First-principles data

Within EAM (force field), W4Mo3 [C2/m, #12] (+0.75% uniaxial strain along [001]) is found to have a cell volume per atom of 15.9 A^3/atom. LaSbN2I2 [Pmm2] was studied in PBE+D4, where its cell volume per atom equals 27.5 A^3/atom. ordered Sn0.25Si0.625Ge0.125 [P3m1, #156] was studied in MACE-MPA-0 (machine-learned potential), where its cell volume per atom equals 24.4 A^3/atom. ordered Mg0.125Zn0.875O [Cm, #8] (+3% uniaxial strain along [100]) was studied in PBE+D3(BJ), where its cell volume per atom equals 12.2 A^3/atom. Within PET-MAD-S 1.6 (machine-learned potential), IrCoNiSi6 [P3m1, #156] (at 4.5 GPa) is found to have a cell volume per atom of 13.3 A^3/atom. InB5N6 [Cm, #8] was studied in r²SCAN, where its cell volume per atom equals 7.9 A^3/atom. ordered Si0.5Ge0.25Sn0.25 [Pmma, #51] (-0.8% uniaxial strain along [100]) was studied in SevenNet-0 (machine-learned potential), where its cell volume per atom equals 24.3 A^3/atom. InGaScAlO6 [R3, #146] (-3% uniaxial strain along [0001]) was studied in PBE, where its cell volume per atom equals 10.8 A^3/atom.